Calculations on cubic K3Bi in Fm-3m with HSE yield a computed band gap of 0.78 eV.